CoSi2(111) without adsorbates, its outer trilayer consisting of one Co plane between two Si planes, surface Co atom (bonded to 7 Si, and to Cl of the adsorbate; 0.5 Å below the adsorbate-free surface's top heavy atom) beside reacted Si2Cl6 (split into Cl5Si2 (on Co) and Cl (on Co and Si)), surface coverage 0.91 nm⁻²; r2SCAN+rVV10 (remark: other products may be lower); shortest bond length Co-Si: 2.30 Å; longest bond length Co-Si: 2.37 Å; bond length Co-Cl (to the adsorbate): 2.35 Å